First-principles data

We ran PBEsol's harmonic phonons on SrHBr (P4/nmm, no. 129) and found that its ΔE_g(ZPR) at fixed lattice is -217 meV and its band gap renormalization at 300 K (fixed lattice) is -353 meV. We ran PBEsol's harmonic phonons on PbFCl-type CaHCl and found that its ΔE_g(ZPR) at fixed lattice is -579 meV and its band gap renormalization at 300 K (fixed lattice) is -762 meV. When CaHBr (P4/nmm, no. 129) is calculated with PBEsol's harmonic phonons, the ΔE_g(ZPR) at fixed lattice is -238 meV and the band gap renormalization at 300 K (fixed lattice) is -366 meV.